DFT results

amorphous InGaZnO<sub>4</sub> (a-InGaZnO<sub>4</sub>), In atom (bonded to 4 O and 1 H; to 5 O without the defect; 1.98 Å from the defect) at an O vacancy holding one H (charge -1; as H on metal; the missing O was bonded to 1 In, 1 Ga and 1 Zn; nearest metals Ga at 1.7 Å, Zn at 1.7 Å, In at 2.4 Å, Ga at 2.6 Å and In at 2.9 Å) | DFT (r2SCAN) (remark: such values missed their lab check, which had only other elements; a learned potential made the glass; it may ionize in a larger cell; metals trap two of the electrons, and in HSE06 such forms are almost never as stable as charge +1) | ¹¹⁵In nuclear quadrupole coupling constant (C_Q) -261 MHz | electric-field-gradient (EFG) asymmetry η 0.26
amorphous ternary oxide containing indium and zinc in a mole ratio of 1 to 2, In atom (bonded to 6 O; 3.67 Å from the defect) at an O vacancy holding one H (charge +1; as H on metal; the missing O was bonded to 1 In and 3 Zn; nearest metals Zn at 1.7 Å, In at 1.9 Å, Zn at 2.2 Å, Zn at 2.7 Å and In at 3.3 Å) | DFT (r2SCAN) (remark: such values missed their lab check, which had only other elements; a learned potential made the glass; the sign means little, as η is near 1) | ¹¹⁵In nuclear quadrupole coupling constant (C_Q) -105 MHz | electric-field-gradient (EFG) asymmetry η 0.99
a-InGaZnO (In:Ga:Zn = 10:1:1), In atom (bonded to 6 O; 3.86 Å from the defect) at interstitial H (charge -1; as H on metal; nearest metals In at 1.8 Å, In at 2.8 Å, Zn at 2.9 Å, Ga at 3.2 Å and In at 3.2 Å) | DFT (r2SCAN) (remark: such values missed their lab check, which had only other elements; a learned potential made the glass; usually not the lowest form at this charge; includes a lasting rearrangement of the glass; the sign means little, as η is near 1) | ¹¹⁵In nuclear quadrupole coupling constant (C_Q) -214 MHz | electric-field-gradient (EFG) asymmetry η 0.96
amorphous ternary oxide containing indium and zinc in a mole ratio of 2 to 1, In atom (bonded to 6 O; to 4 O without the defect; 3.90 Å from the defect) at an O vacancy (charge +2; the missing O was bonded to 3 In; nearest metals In at 2.0 Å, In at 2.5 Å, In at 3.4 Å, In at 3.5 Å and In at 3.7 Å) | DFT (r2SCAN) (remark: such values missed their lab check, which had only other elements; a learned potential made the glass) | ¹¹⁵In nuclear quadrupole coupling constant (C_Q) 255 MHz | electric-field-gradient (EFG) asymmetry η 0.28
a-InGaZnO (In:Ga:Zn = 5:1:6), In atom (bonded to 5 O; to 6 O without the defect; 2.54 Å from the defect) at an O vacancy holding one H (charge +1; as H on metal; the missing O was bonded to 3 In; nearest metals In at 2.1 Å, In at 2.3 Å, In at 2.5 Å, Zn at 3.4 Å and In at 3.5 Å) | HSE06 on r2SCAN geometries (remark: such values missed their lab check, which had only other elements; a learned potential made the glass) | ¹¹⁵In nuclear quadrupole coupling constant (C_Q) 320 MHz
amorphous ternary oxide containing indium and zinc in a mole ratio of 1 to 5, In atom (bonded to 5 O; 3.10 Å from the defect) at an O vacancy holding two H (charge +2; as one H on metal and a hydroxyl; the missing O was bonded to 4 Zn; nearest metals Zn at 1.7 Å, Zn at 2.0 Å, Zn at 2.2 Å, Zn at 2.6 Å and In at 3.1 Å) | HSE06 on r2SCAN geometries (remark: such values missed their lab check, which had only other elements; a learned potential made the glass; includes a lasting rearrangement of the glass) | ¹¹⁵In nuclear quadrupole coupling constant (C_Q) -220 MHz
amorphous ternary oxide containing indium and gallium in a mole ratio of 1 to 2, In atom (bonded to 5 O at 2.08 to 2.19 Å), sample 3, generated by quenching, no defect introduced | r2SCAN with semicore states (remark: such values missed their lab check, which had only other elements; a learned potential made the glass) | ¹¹⁵In nuclear quadrupole coupling constant (C_Q) 232 MHz
a-InGaZnO (In:Ga:Zn = 2:1:2), In atom (bonded to 7 O at 2.13 to 2.58 Å), sample 5, generated by quenching, no defect introduced | LAK on r2SCAN geometries (remark: such values missed their lab check, which had only other elements; a learned potential made the glass) | ¹¹⁵In nuclear quadrupole coupling constant (C_Q) -95 MHz
amorphous ternary oxide containing indium and gallium in a mole ratio of 2 to 1, In atom (bonded to 6 O at 2.11 to 2.36 Å), sample 4, generated by quenching, no defect introduced | LAK on r2SCAN geometries (remark: such values missed their lab check, which had only other elements; a learned potential made the glass) | ¹¹⁵In nuclear quadrupole coupling constant (C_Q) -103 MHz
a-InGaZnO (In:Ga:Zn = 3:1:1), In atom (bonded to 5 O at 2.07 to 2.18 Å), sample 5, generated by quenching, no defect introduced | LAK on r2SCAN geometries (remark: such values missed their lab check, which had only other elements; a learned potential made the glass) | ¹¹⁵In nuclear quadrupole coupling constant (C_Q) 244 MHz
amorphous In-Ga-Zn oxide (In:Ga:Zn = 4:1:1), In atom (with a share of the trapped electrons; neighbours O at 2.12, 2.19, 2.24 and 2.30 Å; nearest metal Zn at 2.99 Å; 5.56 Å from the defect) at interstitial H (charge -1; as a hydroxyl; nearest metals In at 2.4 Å, Ga at 2.5 Å, In at 2.5 Å, In at 2.6 Å and Zn at 2.7 Å) | HSE06 on r2SCAN geometries (remark: such values missed their lab check, which had only other elements; a learned potential made the glass; it may ionize in a larger cell; metals trap two of the electrons, and in HSE06 such forms are almost never as stable as charge +1; includes a lasting rearrangement of the glass) | ¹¹⁵In nuclear quadrupole coupling constant (C_Q) 298 MHz | electric-field-gradient (EFG) asymmetry η 0.38
a-InGaZnO (In:Ga:Zn = 5:1:3), In atom (bonded to 6 O at 2.12 to 2.36 Å), sample 5, generated by quenching, no defect introduced | r2SCAN with semicore states (remark: such values missed their lab check, which had only other elements; a learned potential made the glass) | ¹¹⁵In nuclear quadrupole coupling constant (C_Q) 122 MHz
a-InGaZnO (In:Ga:Zn = 1:2:1), In atom (bonded to 7 O at 2.13 to 2.59 Å), sample 5, generated by quenching, no defect introduced | LAK on r2SCAN geometries (remark: such values missed their lab check, which had only other elements; a learned potential made the glass; the sign means little, as η is near 1) | ¹¹⁵In nuclear quadrupole coupling constant (C_Q) -196 MHz
a-InGaZnO (In:Ga:Zn = 3:2:1), In atom (bonded to 7 O; 3.88 Å from the defect) at an O vacancy holding one H (charge +1; as H on metal; the missing O was bonded to 1 In, 2 Ga and 1 Zn; nearest metals Ga at 1.8 Å, In at 2.0 Å, Ga at 2.6 Å, Zn at 3.1 Å and Ga at 3.2 Å) | DFT (r2SCAN) (remark: such values missed their lab check, which had only other elements; a learned potential made the glass; the sign means little, as η is near 1) | ¹¹⁵In nuclear quadrupole coupling constant (C_Q) -260 MHz | electric-field-gradient (EFG) asymmetry η 0.99
a-InGaZnO (In:Ga:Zn = 1:4:1), In atom (with a share of the trapped electrons; neighbours O at 2.10, 2.14, 2.21 and 2.57 Å; nearest metal Ga at 2.67 Å; 1.56 Å from the defect) at an O vacancy with one H 2.0 Å away (charge -1; as H on metal; the missing O was bonded to 1 In and 2 Ga; the metals nearest to the vacant site are Ga at 1.5 Å, In at 1.6 Å, Ga at 2.3 Å, Ga at 3.3 Å and Zn at 3.6 Å) | LAK on r2SCAN geometries (remark: such values missed their lab check, which had only other elements; a learned potential made the glass; metals trap two of the electrons, and in HSE06 such forms are almost never as stable as charge +1) | ¹¹⁵In nuclear quadrupole coupling constant (C_Q) -306 MHz | electric-field-gradient (EFG) asymmetry η 0.42
amorphous ternary oxide containing indium and zinc in a mole ratio of 5 to 1, In atom (bonded to 6 O; to 5 O without the defect; 2.62 Å from the defect) at interstitial H (charge +1; as a hydroxyl; nearest metals In at 2.6 Å, In at 2.7 Å, In at 2.7 Å, In at 2.8 Å and In at 2.8 Å) | DFT (r2SCAN) (remark: such values missed their lab check, which had only other elements; a learned potential made the glass) | ¹¹⁵In nuclear quadrupole coupling constant (C_Q) -195 MHz | electric-field-gradient (EFG) asymmetry η 0.86
amorphous ternary oxide containing indium and zinc in a mole ratio of 1 to 1, In atom (bonded to 5 O; to 4 O without the defect; 2.53 Å from the defect) at an O vacancy holding two H (charge +2; as one H on metal and a hydroxyl; the missing O was bonded to 3 In; nearest metals In at 1.9 Å, In at 2.3 Å, In at 2.7 Å, Zn at 3.3 Å and Zn at 3.4 Å) | DFT (r2SCAN) (remark: such values missed their lab check, which had only other elements; a learned potential made the glass; includes a lasting rearrangement of the glass) | ¹¹⁵In nuclear quadrupole coupling constant (C_Q) -273 MHz | electric-field-gradient (EFG) asymmetry η 0.10
a-InGaZnO (In:Ga:Zn = 2:3:1), In atom (bonded to 6 O; 2.77 Å from the defect) at an O vacancy with one H 4.2 Å away (charge -1; as H on metal; the missing O was bonded to 2 In and 2 Ga; the metals nearest to the vacant site are In at 1.6 Å, Zn at 1.8 Å, Ga at 1.9 Å, Ga at 3.1 Å and Ga at 3.6 Å) | DFT (r2SCAN) (remark: such values missed their lab check, which had only other elements; a learned potential made the glass; it may ionize in a larger cell; metals trap two of the electrons, and in HSE06 such forms are almost never as stable as charge +1) | ¹¹⁵In nuclear quadrupole coupling constant (C_Q) 181 MHz | electric-field-gradient (EFG) asymmetry η 0.29
amorphous In<sub>2</sub>O<sub>3</sub> (a-In<sub>2</sub>O<sub>3</sub>), In atom (bonded to 6 O; 3.37 Å from the defect) at an O vacancy (charge +2; the missing O was bonded to 3 In; nearest metals In at 2.2 Å, In at 2.4 Å, In at 2.6 Å, In at 3.0 Å and In at 3.4 Å) | DFT (r2SCAN) (remark: such values missed their lab check, which had only other elements; a learned potential made the glass) | ¹¹⁵In nuclear quadrupole coupling constant (C_Q) 149 MHz | electric-field-gradient (EFG) asymmetry η 0.75
a-InGaZnO (In:Ga:Zn = 3:1:2), In atom (bonded to 6 O; 3.62 Å from the defect) (the lower in coupling of 2 such) at interstitial H (charge -1; as H on metal; nearest metals Ga at 1.7 Å, In at 1.9 Å, In at 2.3 Å, Zn at 3.2 Å and Ga at 3.5 Å) | HSE06 on r2SCAN geometries (remark: such values missed their lab check, which had only other elements; a learned potential made the glass; usually not the lowest form at this charge) | ¹¹⁵In nuclear quadrupole coupling constant (C_Q) -303 MHz